Q: What does rigid-ion Morse (force field) give for Al2CaO4 (P21/m, No. 11) (+1.6% biaxial strain in the (001) plane)?
A: The lowest optical phonon at the zone centre (negative if imaginary) is 159.0 cm⁻¹.

Task: estimate the DFT-LDA result for MgCd2ZnSe4 (Pm) (at 2 GPa).
Answer: volume 24.8 Å³ per atom

Q: What does r²SCAN give for Cu3Te2 (R32, No. 155)?
A: The density of states within about 0.2 eV of the Fermi level is 0.651 states/eV per atom, the Drude plasma energy (mean over directions) is 3.324 eV, the Drude plasma energy (in the basal plane) is 3.679 eV, the Drude plasma energy (along c) is 2.465 eV, the resistivity times mean free path, ρλ (mean over directions) is 16.58 10⁻¹⁶ Ω m² and the resistivity times mean free path, ρλ (in the basal plane) is 13.96 10⁻¹⁶ Ω m².

Task: estimate the GGA-PBEsol result for Ga8P7As (F-43m).
Answer: calculated smallest direct gap 1.312 eV

Task: estimate the HSE03 result for ordered BaS0.25Se0.75 (P4/mmm, No. 123).
Answer: lowest optical phonon at the zone centre (negative if imaginary) 40.48 cm⁻¹

Q: What does GGA-PBEsol give for SrAgZnGe2 (I-4m2)?
A: The volume is 20.3 Å³ per atom.

Task: estimate the PBEsol+D3(BJ)+SOC result for Al3InP2Sb2 (R3m, No. 160) (+1.5% biaxial strain in the (0001) plane).
Answer: volume 25.6 Å³ per atom

Q: What does HISS give for Ru2VZr (P4/mmm, No. 123)?
A: The density of states within about 0.4 eV of the Fermi level is 0.389 states/eV per atom, the spin polarisation near the Fermi level is 63.07 %, the highest zone-centre vibration of the computed cell is 272.6 cm⁻¹, the largest spin moment on one atom is 1.993 μB and the energy of mixing from VRu and ZrRu in the Pm-3m structure is -40.81 meV/atom.